Calculated properties

tetragonal ordered In0.5Al0.5Bi in I-42d, No. 122 was studied in r²SCAN, where its mean atomic volume equals 35.2 A^3/atom.

Within r²SCAN, rhombohedral PdCo2V in R-3m, No. 166 is found to have a mean atomic volume of 12.3 A^3/atom.